| Formula | Case | Functional | Remark | X-ray absorption onset E_onset at the O K edge (0.25 Mb criterion) [eV] | Center of gravity of the O K-edge absorption from 528 to 548 eV [eV] | O K-edge XAS peak position (1st of 3 peaks) [eV] | hν at the 2nd of 3 O K-edge absorption maxima [eV] | O K-edge absorption peak energy (3rd of 3 peaks) [eV] |
|---|---|---|---|---|---|---|---|---|
| InGaZnO4 in a low-density amorphous state at 4.75 g/cm³ | O atom (neighbours Ga at 1.94 Å (which has 4 O), Zn at 2.00 Å (4 O), In at 2.17 Å (5 O), In at 2.25 Å (5 O); 1.8 Å from the defect) at an O vacancy (charge +2; the missing O was bonded to 2 In and 1 Ga; nearest metals Ga at 1.7 Å, In at 2.5 Å, In at 2.7 Å, Zn at 3.1 Å and In at 3.4 Å), 1 eV broadening, energies calibrated against the measured ZnO peak | r2SCAN with a full core hole | such values missed their lab check; a learned potential made the glass | 532.10 | 538.56 | 533.9 | 537.8 | 546.6 |